Calculated properties

crystal; symmetry; case; functional; remark; result
alpha-Al2O3; R-3c; Ge incorporated on the Al sublattice, charge -2, spin 1/2, about C3 symmetry, nucleus: O with 3 Al at 1.80 to 1.88 Å and 1 Ge at 2.05 Å, 2.05 Å from the atom with the most spin, mean of 3 alike; HSE06; this charge is never the stable one; p contribution to the site's PAW-sphere spin magnetisation 0.007 electrons
H2 adsorbed on Ir(111) precovered with 2.5 (EtCp) per nm²; -; 1.61 nm² cell; rev-vdW-DF2; it may split as it lands; H–H bond length in the adsorbate 0.76 Å
aminated m-HfO2(001) (3.8 μ-NH2 and 3.8 μ-OH per nm²); -; reaction aniline → NHPh* + H* (by N-H scission), 1.06 nm² cell; HSE06-D3(BJ)//r2SCAN+rVV10; "r2SCAN+rVV10 missed its lab check on barriers; the slab has a lower form"; "activation barrier from the adsorbed state 0.87 eV; ΔE‡ relative to the separated reactants -0.23 eV"
the gas-phase reaction SiH3Cl → SiH2 + HCl; -; -; transition-state theory on PBE0-D3(BJ)//ωB97M-V; "not checked against measurements; the saddle lies below the separated products"; "base-10 logarithm of the high-pressure limiting rate constant (in s⁻¹) at 200 °C -18.1; base-10 logarithm of the high-pressure limiting rate constant (in s⁻¹) at 300 °C -12.5; base-10 logarithm of the high-pressure limiting rate constant (in s⁻¹) at 400 °C -8.5"
gaseous TiF4(AsH3); -; name: (arsine)tetrafluorotitanium; binary-encounter-Bethe (BEB) theory on Hartree-Fock orbitals with an ωB97M-V threshold; "not checked against measurements; Hartree-Fock's electronic state may differ from DFT's"; "rate coefficient for ionization by electron impact (Maxwell–Boltzmann distribution, k_BT_e = 2 eV) 8.6e-17 m³/s; rate coefficient for ionization by electron impact (Maxwell–Boltzmann distribution, k_BT_e = 3 eV) 9.2e-16 m³/s; rate coefficient for ionization by electron impact (Maxwell–Boltzmann distribution, k_BT_e = 5 eV) 7.9e-15 m³/s; rate coefficient for ionization by electron impact (Maxwell–Boltzmann distribution, k_BT_e = 10 eV) 5.3e-14 m³/s"
free-standing ZrO2 slab (parent phase: non-polar orthorhombic Pbcn, orientation: (001), cation layers: 6); -; indexed on a 5.0 × 5.6 × 5.2 Å cell, with 2 H2O taken up on each face per 28 Å² cell; HSE06 on r2SCAN+rVV10 geometries; "not checked against measurements; the Pbcn crystal isn't quite a minimum; it may have no barrier to the lower form; only metastable"; total energy referenced to the bulk monoclinic (P21/c) crystal and isolated H2O molecules at T = 0 K 72.1 meV per cation
second intermediate in the aqueous cleavage of the Si-N bond of Si(NHSiH3)2F-NHSiH3 (a cluster model of silicon nitride) by water (helped by H2PO4⁻); -; "3 further explicit waters, etchant at 1 mol/L, associative path; at this point: adduct"; B3LYP-D4/C-PCM; -; "length of the Si–N bond to the leaving group 1.780 Å; internuclear separation R(Si–O) of the new bond 1.813 Å; angle of the new bond relative to the bond to the leaving group 92 deg"
monoclinic (P21/c) ZrO2 with La on 3.12% of the cation sites and F on 1.56% of the anion sites; -; stress-free, one quasi-random Zr31LaO63F cell; r2SCAN+rVV10; -; "CN_eff(F) 2.7; average bond length lav of F 2.235 Å"
bare Ru(0001) surface; -; "trimethylaluminium adsorbed on a full inhibitor layer of butanethiol (bound by BuSH → C4H9S* + ½ H2; 5.7 per nm²), 1.57 nm² cell"; rev-vdW-DF2//r2SCAN+rVV10; not checked against measurements; ΔE_ads for the molecularly adsorbed state (negative = stable) -0.35 eV
bare Mo(110); -; C atom (bonded to 2 H and 2 C) of intact adsorbed Si(nPr)Cl3, coverage 0.89 per nm²; r2SCAN+rVV10; at best metastable, as a reacted form is lower; "minimum bond distance r_min(C–H) 1.09 Å; maximum C–H bond length 1.10 Å; lower end of the C–C bond-length range 1.52 Å; largest bonded C–C distance 1.53 Å; z − z(top heavy atom of the adsorbate-free surface) 3.9 Å"
InGaZnO4 quenched into the amorphous state at 270 K ps⁻¹; -; "In atom (neighbours O at 2.05, 2.06, 2.08 and 2.08 Å; nearest metal Zn at 3.00 Å; 2.4 Å from the defect) at an O vacancy (charge +2; the missing O was bonded to 1 In and 2 Zn; nearest metals Zn at 1.9 Å, Zn at 2.3 Å, In at 2.4 Å, Zn at 3.3 Å and In at 3.3 Å)"; LAK ΔSCF on r2SCAN geometries; "not checked against measurements; a learned potential made the glass; without the cell's charged background, about 0.2 eV higher per unit of positive charge"; In 3d chemical shift in binding energy, referenced to the average of all In sites in the defect-free film 0.77 eV
SiMe4 adsorbed on Si(100)-(2×1), with one Cl on each dimer atom; -; coverage 0.85 per nm², intact; r2SCAN+rVV10; -; smallest interatomic distance between non-bonded adsorbate H and surface Cl atoms 2.94 Å
amorphous Ta50C25N25 with one tantalum atom removed; -; mean over sites; r²SCAN; "not checked against measurements; a learned potential made the glass; sites were chosen for an easy hop of the host's atom"; energy to form the vacancy, with the removed Ta atom placed in bulk Ta 2.70 eV
a-SiCN:H with 39 at.% H (modeled as Si36N22C28H54); -; reaction Si-N + HBr → Si-Br + H-N of one molecule with one Si-N bond, at one 1.76 Å bond picked as typical, with the attacked Si bonded to 1 H, 1 N and 2 C, and the leaving N to 3 Si at angles of 106° and 117° to the bond; r2SCAN on r2SCAN+rVV10 geometries; "not checked against measurements; the glass is a bond-switching model"; insertion energy of the intact molecule from the gas phase to a site beside the bond in the empty glass 0.67 eV
La7Ir3; P6_3mc; r2SCAN structure; LAK; -; "Sharvin conductance per unit area through the (0001) plane 0.309 ×10¹⁵ S/m²; Sharvin conductance per unit area through the (10-10) plane 0.232 ×10¹⁵ S/m²; Sharvin conductance per unit area through the (11-20) plane 0.232 ×10¹⁵ S/m²; Sharvin conductance per unit area through the (10-11) plane 0.292 ×10¹⁵ S/m²"
single Nb atom on freestanding 1H-MoS2 monolayer with an S divacancy formed by removing the top and bottom S atoms of one column; -; at the transition state for passing through; r2SCAN+rVV10; -; deformation energy of the sheet 4.44 eV
aqueous cleavage of the Si-Si bond of SiH2-SiH2 in the ring SiH2(SiH2)3 (a cluster model of amorphous silicon) by HF; -; 3 further explicit waters, etchant at 1 mol/L, associative path; ωB97M-V/SMD//B3LYP-D4; "this method missed its lab check; the change with temperature is unreliable"; "overall free-energy barrier ΔG‡ (80 °C, largest climb from the reactants or any earlier minimum) 82.7 kJ/mol; log10 of the Eyring rate constant per bond (s⁻¹) at 80 °C and 1 M etchant 0.6"
Ge; Fd-3m; boron replacing germanium at the intrinsic stacking fault on the (111) plane, charge -1, relative to its site in the bulk; HSE06 on r2SCAN geometries (VASP); not checked against measurements; "site energy at 0.4 Å from the fault center (hexagonal stacking) 0.074 eV; site energy at 2.9 Å from the fault center (hexagonal stacking) 0.065 eV; site energy at 3.7 Å from the fault center (cubic stacking) 0.014 eV"
Pca2_1 ZrO2:(Gd,Ga) with 6.25% Gd and 6.25% Ga on the cation sublattice and 3.12% charge-compensating V_O on the O sublattice; -; stress-free, one quasi-random Zr28Gd2Ga2O62 cell; r2SCAN+rVV10; not checked against measurements; "a-axis lattice parameter 5.272 Å; unit-cell parameter b 5.074 Å; c-axis lattice constant 5.116 Å"
gas-phase dissociative ionization e⁻ + ZnEt2(thf) → ZnEt2 + THF⁺ + 2 e⁻; -; thf: tetrahydrofuran; B2GP-PLYP-D3(BJ)//ωB97X-D3(BJ); not checked against measurements; thermochemical onset at 0 K 9.67 eV
ordered In0.75Al0.25As; P-43m; N incorporated on the As sublattice, an ordered alloy, in the growth that favours it most, with chemical potentials relative to the elements of -2.13 eV for N and 0 eV for As; r2SCAN+rVV10 with HSE06 band edges; "the defect may not keep this charge in a larger cell; not checked against measurements"; defect formation energy at the valence band maximum (q = -1) 5.10 eV
nitrided SiO2 on the (0001) and (000-1) faces of 4H-SiC; -; "Si atom (bonded to 1 H at 1.46 Å and 3 O at 1.61 to 1.64 Å; bonded to the added H; 5.1 Å into the amorphous SiO2 from the interface at the Si face (0001) of 4H-SiC) at interstitial H (charge -1; 5.3 Å into the amorphous SiO2 from the interface at the Si face (0001) of 4H-SiC) in a stack"; PBEsol ΔSCF on HSE06 geometries; "atoms' shifts narrowly missed their lab check; one small model of the interface; atoms move off their sites; the frozen core made Si's shifts 12% too large in test molecules; includes this model's interface dipole"; "Si 2p core-level shift relative to the mean binding energy inside defect-free 4H-SiC 0.90 eV; initial-state part of ΔEB(Si 2p) w.r.t. the mean EB of interior sites in 4H-SiC with the defect absent -0.61 eV; total minus initial-state Si 2p core-level shift, both referenced to the mean line inside defect-free 4H-SiC 1.51 eV"
the Al adatom on Al-terminated P21/m AuAl(001); -; ideal cut, lowest-energy termination, cell with β = 92°; RPBE; "not checked against measurements; its lowest form is Al on Au's site plus Au adatom; this ideal face wouldn't be stable in equilibrium"; effective formation energy (stoichiometric bulk reference, 300 °C) -0.01 eV
amorphous In-Ga-Zn oxide (In:Ga:Zn = 10:1:1); -; "In atom (neighbours O at 2.12, 2.15, 2.21, 2.27, 2.29 and 2.38 Å; nearest metal In at 3.39 Å; 5.1 Å from the defect) at an O vacancy (charge +1; the missing O was bonded to 2 Ga and 1 Zn; nearest metals Ga at 1.8 Å, Ga at 1.9 Å, Zn at 2.1 Å, Ga at 3.2 Å and In at 3.5 Å)"; LAK on r2SCAN geometries; "not checked against measurements; a learned potential made the glass; it may ionize in a larger cell; the isotropic part lacks core polarization; this form is never the stable one in HSE06"; "¹¹⁵In Fermi contact hyperfine coupling 98.0 MHz; ¹¹⁵In hyperfine coupling tensor principal component (smallest in magnitude) 96.0 MHz; principal ¹¹⁵In hyperfine coupling constant of intermediate magnitude 97.0 MHz; ¹¹⁵In hyperfine coupling tensor principal component (largest in magnitude) 101 MHz"